| compound | space group | system | theory | remark | result | expt. |
|---|---|---|---|---|---|---|
| hexagonal Mg2Ni | - | - | MACE-MPA-0 (machine-learned potential) | - | ΔH_f -0.17 eV per atom | formation enthalpy -12.4 kcal/mol (hexagonal, 298 K) |
| D019 Ti3Ga | - | under biaxial strain of -0.75% in the (0001) plane | r²SCAN | - | lowest zone-centre optic mode frequency (negative when imaginary) 145.7 cm⁻¹ | - |
| HfZr3C4 | C2/m | under biaxial strain of -3% in the (010) plane | GGA-PBE | - | mean atomic volume 12.4 A^3/atom | - |
| NbWTe4 | - | nanosheet, in-plane uniaxial ε = +3%, ⊥ shortest lattice translation | GGA-PBEsol | - | in-plane lateral strain -1.046 % | - |
| Co4InGaO7 | P63/mmc | - | PBE+U | - | largest single-site spin moment (m_max) 2.690 μB | - |
| InGaPSb | R3m | - | r²SCAN | - | calculated band gap 0.40 eV | - |
| HfSiC2 | P63mc | - | DFT-LDA | - | effective mass of electrons 0.29 m_e | - |
| AlB2P3 | Cmc21 | under 16 GPa | PET-OMat-S (machine-learned potential) | - | mean atomic volume 12.8 A^3/atom | - |
| Hf2Zr5N7 | C2/m | +2.4% biaxial strain in the (010) plane | LAK | - | density of states within about 0.4 eV of the Fermi energy 0.305 states/eV per atom | - |
| Pt3S2Se4 | C2/m | - | PBE0 | - | calculated band gap 0.62 eV | - |
| clinopyroxene magnesium metagermanate | - | in the MgSiO3 lattice | GGA-PBE | - | mean distance to the closest neighbouring atom 1.781 Å; average nearest-neighbor distance at the 4-coordinate Ge site 1.751 Å | - |
| La2BiAlO6 | P4/mmm | - | MACE-MPA-0 (machine-learned potential) | - | mean atomic volume 14.2 A^3/atom | - |
| wurtzite GaN | P63mc | +1% uniaxial strain along [11-20] | vdW-DF-cx | - | elastic strain energy 1.002 meV/atom; uniaxial normal stress (compression negative) 2.630 GPa | - |
| hafnium titanate (HfTiO4) | Pmmm | [010] axis strained by +1.5%, remaining dimensions unchanged | r²SCAN | - | hole conductivity effective mass (directional harmonic mean) 2.252 m_e; elastic strain energy 3.477 meV/atom; uniaxial normal stress (compression negative) 6.774 GPa | - |
| CuCd | Pm-3m | under biaxial strain of +1.5% in the (001) plane | GGA-PBEsol | without LO-TO splitting | top zone-centre optical mode 170 cm⁻¹ | - |
| Ag2CuSn | P21/m | under biaxial strain of -1.2% in the (001) plane | GGA-PBE | doubtful | elastic strain energy 1.075 meV/atom | - |